Computed values

WC-type NbN (P-6m2), (11-20)-oriented surface, slab thickness = 7.3 Å / PET-MAD-S 1.6 (machine-learned potential) / surface energy γ 3.3 J/m²
ordered Hf0.5Zr0.25Ti0.25N (P2/m) / DFT (r2SCAN) / mean density of states in a window of roughly ±0.4 eV centred on E_F 0.364 states/eV per atom
ZrTaC2 (R-3m), (10-10)-oriented surface, slab thickness = 5.6 Å / DFT (PBE) / work function Φ 4.1 eV
CsCl-type FeAl, (110)-oriented surface, slab thickness = 8.3 Å / MEAM (force field) / surface energy γ 1.7 J/m²